Q: What does MACE-MPA-0 (machine-learned potential) give for Pt2Rb8AsP3 (space group Cm)?
A: The vt (polycrystal) is 1.111 km s⁻¹ and the Debye temperature (elastic) is 109.3 K.